Simulation summary

transition-state theory on ωB97M-V//r2SCAN+rVV10 gives the reaction O-[C4H12NSi]* + HfCp2Cl2 → O-Hf(C5H5)2Cl* + [C4H12NSi]Cl (HfCp2Cl2 = dichlorobis(cyclopentadienyl)hafnium) at a full inhibitor layer of bis(dimethylamino)dimethylsilane (bound by SiMe2(NMe2)2 + H* → SiC4H12N* + C2H7N; 2.1 per nm²), less one molecule per cell, on amorphous SiO₂ with 4.1 OH per 100 Å² of surface (1.45 nm² surface unit cell, gas-phase pressure of 10 Pa) (remark: not checked against measurements; a spectator ligand has slipped on or left its metal; one patch of a glass that a learned potential made; the reference layer relaxed to a lower form; the slab has a lower form; with estimated vibrations) a common logarithm of the net per-site reaction rate in s⁻¹ at 150 °C, competition from other reactions ignored of -27.1, a common logarithm of the net per-site reaction rate in s⁻¹ at 250 °C, competition from other reactions ignored of -22.4 and a common logarithm of the net per-site reaction rate in s⁻¹ at 350 °C, competition from other reactions ignored of -19.1.
transition-state theory on ωB97M-V//r2SCAN+rVV10 gives the reaction N-H* + HfCl4 → N-HfCl3* + HCl at a full inhibitor layer of HCOOH (bound by HCOOH + NH2* → CHO2* + NH3; 4.3 per nm²), less one molecule per cell, on amorphous Si₃N₄ surface with 4.3 NH₂ nm⁻² and 4.3 NH nm⁻² (1.16 nm² surface unit cell, gas-phase pressure of 10 Pa) (remark: not checked against measurements; its edge-sharing tetrahedra may be unusually reactive; one patch of a glass that a learned potential made; the slab has a lower form; with estimated vibrations) a common logarithm of the net per-site reaction rate in s⁻¹ at 150 °C, competition from other reactions ignored of -6.3, a common logarithm of the net per-site reaction rate in s⁻¹ at 250 °C, competition from other reactions ignored of -2.5 and a common logarithm of the net per-site reaction rate in s⁻¹ at 350 °C, competition from other reactions ignored of -0.3.